We ran r²SCAN on MgSbSe₂I (space group C2/m, no. 12) (uniaxial [100] strain of +1.6%, laterally clamped) and found that its energy relative to the unstrained cell is 1.022 meV/atom and its uniaxial stress, positive in tension is 0.702 GPa.
When Mg₃La₃Sc₃CdIn₂ (space group Imm2, no. 44) is calculated with PBEsol, the volume is 25.7 Å³ per atom.
When Al₂BiPTe₄ (space group P2/m, no. 10) is calculated with r²SCAN, the volume is 26.8 Å³ per atom.
When CaSn2S3 (space group P-3m1) is calculated with PBEsol, the lowest optical phonon at the zone centre (negative if imaginary) is 58.11 cm⁻¹.
We ran PBEsol on Na₂AlGaS₄ (space group I4̄, no. 82) and found that its formation energy is -1.09 eV per atom.
We ran HSE06 on Cd5ZnSSe5 (space group R3) (-1% biaxial strain in the (0001) plane) and found that its volume is 27.0 Å³ per atom.
We ran OFR2 on Pt₃Si (space group Pm3̄m, no. 221) and found that its volume is 14.5 Å³ per atom.
When Ta₂VAlN₂ (space group P4/nmm, no. 129) is calculated with HSE03, the density of states within about 0.4 eV of the Fermi level is 0.329 states/eV per atom.
We ran HSE06 on Hf₈Ir₂AgAu (space group I4/mmm, no. 139) and found that its volume is 19.7 Å³ per atom.
We ran DD-RSH-CAM on Mg₂HgTe₃ (space group Cc, no. 9) and found that its calculated band gap is 2.21 eV.
We ran r²SCAN on RbSnAlF6 (space group P1) and found that its bulk modulus is 24 GPa.
We ran MACE-MPA-0 (machine-learned potential) on delafossite PdCoO2 (space group R-3m) (-0.75% uniaxial strain along [1-100]) and found that its lowest optical phonon at the zone centre (negative if imaginary) is 90.69 cm⁻¹.
We ran r²SCAN on ScRh₂Cu (space group P4/mmm, no. 123) and found that its resistivity times mean free path, ρλ (in the basal plane) is 6.461 10⁻¹⁶ Ω m² and its resistivity times mean free path, ρλ (along c) is 9.703 10⁻¹⁶ Ω m².
We ran PET-OMAD-S (machine-learned potential) on LaGaSe₂ (space group P2₁/m, no. 11) and found that its shear modulus (Hill average) is 27.74 GPa, its Young's modulus (Hill average) is 70.01 GPa, its Poisson's ratio (Hill average) is 0.262, its longitudinal speed of sound in a polycrystal is 3.684 km/s, its transverse speed of sound in a polycrystal is 2.092 km/s and its elastic Debye temperature is 240.1 K.
When Mg₄ZnCd₃Hg₄ (space group P4̄3m, no. 215) is calculated with r²SCAN, the formation energy is 0.00 eV per atom.
We ran r²SCAN on CsKSb₂SSe₃ (space group P1, no. 1) and found that its lattice constant a is 6.927 Å, its lattice constant b is 6.969 Å, its lattice constant c is 7.150 Å, its density is 3.843 g/cm³, its mean distance to the nearest neighbour is 2.749 Å and its shortest distance from Cs to its first shell of neighbours is 3.498 Å.